Simulation summary

Calculations on CsAg3S2(100) surface [C2/m, #12] (film thickness 21.9 Å) with DFT-LDA yield a VBM depth below vacuum of 4.2 eV. Calculations on an ultrathin sheet of InGaSe3 [R3m, #160] (1 ML) with DFT-LDA (remark: doubtful) yield a VBM depth below vacuum of 6.2 eV. With PBE+D4, we obtain for an ultrathin sheet of Al4Ga2TeSe5 (remark: doubtful) a VBM depth below vacuum of 6.0 eV. With HSE, we obtain for an ultrathin sheet of ordered InSe0.5S0.5 (remark: doubtful) a VBM depth below vacuum of 6.8 eV. With DFT-LDA, we obtain for ordered In0.5Al0.5N(11-20) surface [P3m1, #156] (film thickness 4.9 Å) a VBM depth below vacuum of 5.4 eV. Calculations on alpha-quartz silica(0001) surface [P3221, #154] (film thickness 9.1 Å) with PBE+D3 yield a VBM depth below vacuum of 8.4 eV. When SiO2 (amorphous) is measured, the ionisation energy is 9.4 eV. With PBE0@PBE, we obtain for an ultrathin sheet of Cd2I2BrCl a VBM depth below vacuum of 7.4 eV. With GGA-PBE, we obtain for the (001) surface of CdSnO3 [Pnma] (5.6 Å film) a VBM depth below vacuum of 6.2 eV. Calculations on beta-silicon nitride(0001) surface (film thickness 5.9 Å) with DFT-LDA yield a VBM depth below vacuum of 6.3 eV. Calculations on a (010) slab of Ta2O5 (tantalum pentoxide) [Cmmm, #65] (film thickness 19.5 Å) with PBE0@PBE yield a VBM depth below vacuum of 7.2 eV. With DFT-LDA, we obtain for rock salt lead selenide(001) surface (film thickness 15.5 Å) a VBM depth below vacuum of 4.5 eV. With GGA-PBEsol, we obtain for ordered Sn0.25Si0.25Ge0.5(11-20) surface [R3m, #160] (film thickness: 6.2 Å, termination: H) a VBM depth below vacuum of 4.7 eV.